Simulation summary

At the HSE06 (partly with r²SCAN force constants) + T-matrix and Boltzmann transport level, an iron atom occupying a hafnium lattice site (Fe_{Hf}) in baddeleyite-type hafnia (charge state -1, 5 unpaired electrons, free-carrier scattering neglected, defect concentration 1 × 10²⁰ cm⁻³, directionally averaged) (remark: the same calculation in r2SCAN missed its lab check on dopants that give free carriers; the defect's scattering is probably a little low; leaves out scattering by the defect's spin or reorientation; the host's anharmonic force constants fit less well than usual) shows a phonon thermal conductivity at 300 K with mean free paths limited to 20 nm by boundary scattering of 4.97 W m⁻¹ K⁻¹, a phonon thermal conductivity at 300 K with mean free paths limited to 100 nm by boundary scattering of 7.46 W m⁻¹ K⁻¹ and a phonon thermal conductivity at 300 K with mean free paths limited to 1000 nm by boundary scattering of 10.2 W m⁻¹ K⁻¹.
At the transition-state theory on HSE06-D3(BJ)//r²SCAN+rVV10 level, the reaction Mo(cht)(CO)3 → Mo(cht)(CO)2* + CO (Mo(cht)(CO)3 = tricarbonyl(cycloheptatriene)molybdenum) at a full inhibitor layer of butylphosphonic acid (bound by BuPO3H2 + OH* → PC4H10O3* + H2O; 3.4 per nm²), less one molecule per cell, on a-SiO₂ with a surface OH coverage of 4.1 per nm² (10 Pa gas pressure, 1.45 nm² cell) (remark: not checked against measurements; a spectator ligand has slipped on or left its metal; from a constrained structure, not a true saddle; one patch of a glass that a learned potential made; the slab has a lower form; with estimated vibrations) shows a log10(r_net / s⁻¹) per site at 150 °C, competing reactions neglected of -17.1, a log10(r_net / s⁻¹) per site at 250 °C, competing reactions neglected of -14.0 and a log10(r_net / s⁻¹) per site at 350 °C, competing reactions neglected of -12.0.
According to HSE06 on r²SCAN+rVV10 geometries, Al₀.₆₇Sc₀.₃₃N (wurtzite), Mg content 8.33% and Hf content 8.33% of cation sites (zero external stress, single Al₂₄Sc₁₆Hf₄Mg₄N₄₈ SQS cell, lowest-lying free (unconstrained) switching path found, 48-f.u. cell) has a calculated band gap E_g (at the transition state) of 2.33 eV.
According to transition-state theory on r²SCAN+rVV10, aniline adsorbed on bare Cu(100) (1.01 nm² cell) has an E_a(molecular desorption, 250 °C) in the Arrhenius rate law of 1.37 eV, a log10 of the pre-exponential factor for molecular desorption in s⁻¹ at 250 °C of 17.7, a common logarithm of k_des in s⁻¹ for the molecularly adsorbed species leaving intact at 150 °C of 1.3, a common logarithm of k_des in s⁻¹ for the molecularly adsorbed species leaving intact at 250 °C of 4.4, a common logarithm of k_des in s⁻¹ for the molecularly adsorbed species leaving intact at 350 °C of 6.6 and a common logarithm of k_des in s⁻¹ for the molecularly adsorbed species leaving intact at 450 °C of 8.0.
At the RPBE level, the Σ33(441)[11̄0] STGB in an fcc rhodium bicrystal (remark: the same calculation in r2SCAN missed its lab check; a lower structure may exist; may depend on the cell's size) shows a γ_GB of 1.246 J m⁻².
According to ωB97M-V//ωB97X-D3(BJ), gaseous Rh(OH) (name: hydroxorhodium) (remark: a ground state's spin is unsure) has a ΔE_relax (cation, neutral geometry → cation geometry) of -0.03 eV.
According to rev-vdW-DF2, H absorbed interstitially just beneath the CoSi₂(110) surface with Co/Si termination (1.2 H nm⁻², minimum-energy subsurface site no deeper than 2.15 Å) has a frequency ν of the softest of the three localized H modes with the host held fixed of 647 cm⁻¹, a H vib. freq. (fixed host, 2nd highest of 3 modes) of 704 cm⁻¹ and a H vibrational frequency (highest of three modes, frozen lattice) of 1861 cm⁻¹.
At the LDA level, ZrO₂:Ti (Pca2₁, Ti on 6.25% of cation sites) ((001) layer strained biaxially by 0%, random alloy modelled by a single Zr₃₀Ti₂O₆₄ SQS, no domain walls, long axis as 1 and polarization direction as 3, fluorite taken as the nonpolar reference) (remark: not checked against measurements) shows a second-order elastic constant C11 of 381 GPa, a second-order elastic constant C22 of 386 GPa, a second-order elastic constant C33 of 369 GPa, a second-order elastic constant C23 of 127 GPa, a second-order elastic constant C13 of 115 GPa and a second-order elastic constant C12 of 152 GPa.
At the HSE06 on r²SCAN geometries level, a Ga atom (bonded to 4 O; 3.47 Å from the defect) at an O vacancy (charge +2; the missing O was bonded to 1 In, 1 Ga and 1 Zn; nearest metals Zn at 2.1 Å, In at 2.5 Å, Ga at 3.0 Å, Ga at 3.1 Å and Ga at 3.5 Å) in melt-quenched amorphous InGaZnO₄ (quench rate 270 K/ps) (remark: such values missed their lab check; a learned potential made the glass) shows a C_Q(⁷¹Ga) of -23.7 MHz.
According to a mean-field microkinetic model on rev-vdW-DF2 (worse than guessing on published processes), Mo thermal ALD on Mo(110) with Mo(CO)₆ as the precursor and H₂O₂ as the co-reactant (doses: 10 Pa for 2 s then 100 Pa for 10 s, with 5 s purges) (remark: this model missed its lab check; the model has no sink for the precursor's carbon, so any that stays limits growth; saturation is unsure, as dense layers rebuild the surface; unlimited, CVD-like growth from an endless supply of gas, with solid MoC favoured) has a net Mo GPC at 300 °C of 24000 atoms/nm².
According to ωB97X-D3(BJ), gaseous SiMe3(OCH2CF3)⁺ (doublet, cation of: trimethyl(2,2,2-trifluoroethoxy)silane) has a zero-point energy correction of 4.293 eV.
At the r²SCAN+rVV10//rev-vdW-DF2 level, the reaction MoO2Cl2* + SiI3* → MoO2Cl* + SiClI3* on Si-terminated tetragonal MoSi2(112) (remark: this method puts whole depositions too far uphill; the surface itself rearranges; an adsorbate has partly split) shows a reaction energy for separately adsorbed reactants and products of -0.70 eV.
According to r2SCAN, As on B's site in BN (space group F-43m) has a nearest-neighbour As–N distance, charge state +2 of 1.73 Å, a distance of the As atom from the lattice site, charge +2 of 0.00 Å, a nearest-neighbour As–N distance, charge state +1 of 1.76 Å, a distance of the As atom from the lattice site, charge +1 of 0.20 Å, a nearest-neighbour As–N distance, charge state 0 of 1.80 Å and a distance of the As atom from the lattice site, charge 0 of 0.36 Å.
According to r²SCAN ΔSCF on r²SCAN+rVV10 geometries, a surface Ir atom (bonded to H and 9 Ir; 1.2 Å below the adsorbate-free surface's top heavy atom; one of 2 alike) beside intact adsorbed SiMe2(NMe2)2 on p(2×2)-O/Ir(111) (0.25 ML, fcc hollow) (coverage 0.98 × 10¹⁴ cm⁻²) (remark: its lab check passed, but had no case like this) has a BE(Ir 4f7/2) relative to the Fermi edge with single-line experimental calibration of 60.27 eV, an Ir 4f7/2 core-level shift with respect to the substrate line of -0.54 eV, an initial-state Ir 4f7/2 chemical shift referenced to the substrate signal of -0.57 eV and an Ir 4f7/2 core-level shift from the substrate line (final-state part only) of 0.03 eV.
According to PBEsol on r²SCAN geometries, an interstitial Mo in phosphosilicate glass, one P to every eight Si (q = +1, cell-to-cell mean) (remark: not checked against measurements; the glass is a bond-switching model; a lower path may be missing) has a barrier for 10 Å migration out of its deepest site of 2.22 eV.
According to rev-vdW-DF2//PBE0-D3(BJ), the gas-phase reaction AlClF2 → AlF2 + Cl (remark: not checked against measurements) has a heat of reaction, ΔH, at 298 K of 461.8 kJ mol⁻¹.